{"formula": "Mg diffusion along the Σ9 (114)[11̄0] symmetric tilt grain boundary in bcc Mo", "xc": "r2SCAN", "remark": "this method missed its lab check", "excess energy of Mg on a substitutional site over the most favorable Mg configuration there [eV]": 0.00, "energy difference between the substitutional Mg–vacancy pair on Mo sites and the most stable state of Mg there [eV]": 1.37, "energy of the Mg interstitial/interstitialcy relative to the lowest-energy Mg configuration there [eV]": 1.55}
{"formula": "magnesium diffusion along the coincidence-site-lattice interface between aluminum (111) and titanium-terminated TiN(111)", "case": "13:12 supercell match, relative rotation 16.1°, with the strain (-1.7% and -1.7%) applied to TiN", "xc": "r2SCAN", "remark": "this method missed its lab check; an idealized interface", "excess energy of Mg on a substitutional site over the most favorable Mg configuration there [eV]": 0.00, "energy difference between the substitutional Mg–vacancy pair on Al sites and the most stable state of Mg there [eV]": 0.43}
{"formula": "Mg diffusion along the Cu Σ5(001) twist GB (fcc)", "xc": "RPBE", "remark": "the same calculation in r2SCAN missed its lab check", "excess energy of Mg on a substitutional site over the most favorable Mg configuration there [eV]": 0.00, "energy difference between the substitutional Mg–vacancy pair on Cu sites and the most stable state of Mg there [eV]": 0.20, "energy of the Mg interstitial/interstitialcy relative to the lowest-energy Mg configuration there [eV]": 0.48}